Simulation summary

4H-SiC [P63mc], Mg on Si's site next to P on Si's site, 4H polytype, charge 0, spin 1/2, on the quasi-cubic site of Si and the quasi-cubic site of Si, about C1 symmetry, nucleus: Si with 4 C at 1.85 to 1.89 Å, 1.85 Å from the atom with the most spin by PBEsol on HSE06 geometries (remark: the isotropic part lacks core polarization) → isotropic part of the ²⁹Si hyperfine tensor 16.7 MHz, anisotropic HF interaction constant b for ²⁹Si (defined by A∥ = a + 2b) -0.36 MHz